{"compound": "MoMn₂GeC", "space_group": "Cmcm, no. 63", "method": "r²SCAN", "max. atomic moment [μ_B]": 2.97, "magnetization [T]": 0.00, "absolute value of the spin polarization at E_F [%]": 0.00, "energy change from FM to the most stable non-FM ordering [meV per magnetic atom]": -61}
{"compound": "SmMo₂Fe₁₀", "space_group": "Immm, no. 71", "method": "r²SCAN", "remark": "4f moments left out", "max. atomic moment [μ_B]": 2.95, "magnetization [T]": 1.51, "absolute value of the spin polarization at E_F [%]": 29, "energy change from FM to the most stable non-FM ordering [meV per magnetic atom]": 112, "measured": "SmMo2Fe10 (I4/mmm): saturation magnetisation 0.97 T"}
{"compound": "HfTa₃Mn₃Fe₄Zn", "space_group": "P3m1, no. 156", "method": "r²SCAN", "remark": "the magnetic order is undecided", "max. atomic moment [μ_B]": 2.59, "magnetization [T]": 0.60, "absolute value of the spin polarization at E_F [%]": 1, "energy change from FM to the most stable non-FM ordering [meV per magnetic atom]": -16}
{"compound": "W₂Mo₂Fe₃", "space_group": "P6/mmm, no. 191", "method": "r²SCAN", "max. atomic moment [μ_B]": 2.31, "magnetization [T]": 0.00, "absolute value of the spin polarization at E_F [%]": 0.00, "energy change from FM to the most stable non-FM ordering [meV per magnetic atom]": -66}
{"compound": "Li₁₁Cr₃Ti₄O₁₈", "space_group": "C2/m, no. 12", "method": "r2SCAN+U", "max. atomic moment [μ_B]": 2.42, "magnetization [T]": 0.00, "energy change from FM to the most stable non-FM ordering [meV per magnetic atom]": -40}
{"compound": "Mn₃IrCu₄", "space_group": "R3̄m, no. 166", "method": "r²SCAN", "max. atomic moment [μ_B]": 3.77, "magnetization [T]": 0.00, "absolute value of the spin polarization at E_F [%]": 0.00, "energy change from FM to the most stable non-FM ordering [meV per magnetic atom]": -197}
{"compound": "CoScVS₄", "space_group": "Cm, no. 8", "method": "r2SCAN+rVV10", "max. atomic moment [μ_B]": 2.17, "magnetization [T]": 0.00, "energy change from FM to the most stable non-FM ordering [meV per magnetic atom]": -109}
{"compound": "V2SiO4", "space_group": "Fd-3m", "method": "r2SCAN+U", "max. atomic moment [μ_B]": 2.14, "magnetization [T]": 0.00, "energy change from FM to the most stable non-FM ordering [meV per magnetic atom]": -349.8}
{"compound": "V2Pd2Pt", "space_group": "Immm", "method": "r²SCAN", "max. atomic moment [μ_B]": 1.52, "magnetization [T]": 0.00, "absolute value of the spin polarization at E_F [%]": 0.00, "energy change from FM to the most stable non-FM ordering [meV per magnetic atom]": -114}
{"compound": "Ti₂VTeSe₄", "space_group": "P6₃/mmc, no. 194", "method": "r2SCAN+rVV10", "max. atomic moment [μ_B]": 1.33, "magnetization [T]": 0.00, "absolute value of the spin polarization at E_F [%]": 0.00, "energy change from FM to the most stable non-FM ordering [meV per magnetic atom]": -7}
{"compound": "CrFePtCu", "space_group": "P1̄, no. 2", "method": "r²SCAN", "max. atomic moment [μ_B]": 3.19, "magnetization [T]": 0.00, "absolute value of the spin polarization at E_F [%]": 0.00, "energy change from FM to the most stable non-FM ordering [meV per magnetic atom]": -151.9}
{"compound": "CoPN₂", "space_group": "Fdd2, no. 43", "method": "r²SCAN", "max. atomic moment [μ_B]": 1.82, "magnetization [T]": 0.62, "energy change from FM to the most stable non-FM ordering [meV per magnetic atom]": 55}
{"compound": "MoMn₃AlAs₄", "space_group": "Pm, no. 6", "method": "r2SCAN+rVV10", "remark": "the magnetic order is undecided", "max. atomic moment [μ_B]": 4.17, "magnetization [T]": 0.74, "absolute value of the spin polarization at E_F [%]": 11, "energy change from FM to the most stable non-FM ordering [meV per magnetic atom]": -1}
{"compound": "Sr₃MnAsF₅", "space_group": "P6₃mc, no. 186", "method": "HSE06", "max. atomic moment [μ_B]": 4.01, "magnetization [T]": 0.00, "energy change from FM to the most stable non-FM ordering [meV per magnetic atom]": -93}
{"compound": "CuCoInO₄", "space_group": "R3m, no. 160", "method": "r2SCAN+U", "max. atomic moment [μ_B]": 2.51, "magnetization [T]": 0.04, "absolute value of the spin polarization at E_F [%]": 50, "energy change from FM to the most stable non-FM ordering [meV per magnetic atom]": -37.6}
{"compound": "Li₅Fe₃Co₂RuAs₆", "space_group": "Pmm2, no. 25", "method": "r²SCAN", "max. atomic moment [μ_B]": 2.80, "magnetization [T]": 0.00, "absolute value of the spin polarization at E_F [%]": 0.00, "energy change from FM to the most stable non-FM ordering [meV per magnetic atom]": -101}